Computed values

HSE06 on r2SCAN geometries run on In-Ga-Zn oxide (amorphous, 2:3:1 metal atomic ratio), O atom (bonded to 1 In and 2 Ga; 3.84 Å from the defect) at interstitial H (charge -1; as a hydroxyl; nearest metals Zn at 2.2 Å, In at 2.4 Å, In at 2.6 Å, In at 2.8 Å and Ga at 3.3 Å) (remark: such values missed their lab check; a learned potential made the glass; metals trap two of the electrons, and in HSE06 such forms are almost never as stable as charge +1) finished: ¹⁷O C_Q = 5.62 MHz
HSE run on interstitial O near the a-HfO2/a-InGaZn4O7 interface, 5.1 Å into the amorphous InGaZn4O7 from interface 2, bonded to 2 Ga + 2 Zn at charge 0, bonded to 2 Ga + 2 Zn at charge -2 (remark: one site in one model; the defect moves or rebonds away from this site; this method missed its lab check) finished: defect effective U parameter centered on charge state -1 = -0.62 eV
r²SCAN run on amorphous Ga-Zn oxide (Ga:Zn = 5:1), O atom (bonded to 3 Ga; 3.11 Å from the defect) at interstitial H (charge -1; as a hydroxyl; nearest metals Ga at 2.3 Å, Ga at 2.5 Å, Ga at 2.6 Å, Zn at 2.7 Å and Ga at 2.9 Å) (remark: not checked against measurements; a learned potential made the glass; metals trap two of the electrons; without the cell's charged background, about 0.2 eV higher per unit of positive charge; with the core hole its sign may differ) finished: initial-state O 1s core-level binding energy shift relative to the O average in the defect-free film = 0.24 eV, initial-state O 1s core-level binding energy shift relative to the same atom in the defect-free structure = 0.46 eV
HSE06 + one-dimensional multiphonon theory run on wurtzite AlN (P63mc), vacancy of Al next to a vacancy of N, net spin 1 μB at charge +3 and 0 μB at charge +2, in a metastable form at charge +2 (remark: the spin is unsure; may be a broken-symmetry spin state; the carrier changes its orbital on the way; the repulsion is overstated; such values missed their lab check badly, and real capture can be far faster) finished: hole capture cross section by direct multiphonon emission at 300 K for the defect in charge state +2 = 2.1e-21 cm², hole capture cross section by direct multiphonon emission at 150 K for the defect in charge state +2 = 4e-23 cm², hole capture cross section by direct multiphonon emission at 450 K for the defect in charge state +2 = 1.4e-20 cm², nonradiative hole capture coefficient at 300 K, direct multiphonon emission, for a centre initially in charge state +2 = 1.9e-14 cm³/s, Ea of the hole-capture cross-section σp(T) around 300 K (initial charge state q = +2) = 0.13 eV
RPBE//r2SCAN+rVV10 run on (110) surface of ZnF2, ligand transfer F* + AlCl2(CH3) → Cl* + AlFCl(CH3), which hands Cl to a top Zn atom (originally bonded to 5 F), 1.65 nm² cell (remark: not checked against measurements) finished: energy of the most strongly bound state found relative to the separated reactants = -1.50 eV, reaction energy from the most strongly bound state found to the separated products = 1.19 eV
ωB97M-V//ωB97X-D3(BJ) run on gaseous Sb(SMe)3, name: tris(methanethiolato)antimony finished: positive-ion energy change on relaxing from the neutral's geometry = -0.45 eV
rev-vdW-DF2//r2SCAN+rVV10 run on bare GaAs(001)-c(4×4)α, reaction Sb(CH3)3(g) → Sb(CH3)2* + CH3* (dissociative adsorption; Sb(CH3)2 goes to the Ga atom and CH3 to the As atom) at the two atoms of one dimer (bare Ga and bare As), the dimer is the middle one of its block, 1.28 nm² cell (remark: not checked against measurements) finished: E_ads of the unreacted molecule (negative = bound) = -0.96 eV, product energy referenced to the separated reactants = -0.94 eV
r2SCAN on HSE06 geometries run on HZO (Pc), C(O)–Sr(Hf) center, polar orthorhombic phase, Hf and Zr in alternate (001) planes, charge +1, spin 1/2, on the O site with 2 Hf and 2 Zr at a mean 2.19 Å, about C1 symmetry, nucleus: O with 1 Hf at 2.06 Å, 2 Zr at 2.11 to 2.26 Å and 1 Sr at 2.45 Å, 2.78 Å from the atom with the most spin (remark: this charge is never the stable one) finished: local spin population from Voronoi analysis = 0.037 electrons
HISS run on a Ga vacancy near the interface of Al2SiO5 on GaN(0001), 3.5 Å into the GaN from interface 1, the Ga face, (0001), of GaN against Al2SiO5, at a site bonded to 4 N (remark: one site in one model; a metastable level in HSE06; includes a wider rearrangement of the stack; the same calculation in HSE06 missed its lab check) finished: energy of the +1/0 transition level relative to the valence-band edge of GaN = 2.52 eV
HSE06 on r2SCAN geometries run on amorphous GaZnO_x (Ga/Zn = 2/1), Ga atom (bonded to 4 O; 3.52 Å from the defect) at an O vacancy (charge 0; the missing O was bonded to 2 Ga and 1 Zn; nearest metals Ga at 1.4 Å, Ga at 1.7 Å, Zn at 2.3 Å, Ga at 3.1 Å and Ga at 3.1 Å) (remark: such values missed their lab check; a learned potential made the glass) finished: NQCC C_Q for Ga-71 = 26.1 MHz
optB88-vdW//rev-vdW-DF2 run on the reaction Rh(EtCp)(cod)* → Rh(cyclo[CH2CH2CHCHCH2CHCHCH])(EtCp)* + H* on Rh(111) precovered with 10.2 H per nm², 1.57 nm² cell, cod: 1,5-cyclooctadiene (remark: the same calculation in rev-vdW-DF2 missed its lab check on clean surfaces' barriers; any barrier to entering the layer is left out) finished: TS energy vs. gas-phase reactant = -0.91 eV
r²SCAN run on diamond-structure Ge (Fd-3m) in which S replaces 0.781% of the atoms (N_S = 3.4×10²⁰ cm⁻³), periodic array of neutral dopants, at the undoped r2SCAN lattice, no spin-orbit coupling, conduction band edge taken at L (remark: not checked against measurements; its carriers are neither clearly free nor bound) finished: dopant-induced VB edge shift (host-core reference) = -0.055 eV, retained spectral weight at the valence band maximum (VBM) = 96 %, S contribution to the valence band maximum = 0.8 %, CBM energy of the doped crystal relative to the pristine CBM, after alignment at the host cores = -0.081 eV, band-unfolding weight of the CBM state = 89 %, S character at the bottom of the conduction band = 1.3 %